First-principles data

CuPtPTe₂ (space group Cmc2₁, No. 36) by AM05 (remark: doubtful: it includes the strain energy of another functional's geometry) -> formation energy from the elements -0.2 eV/atom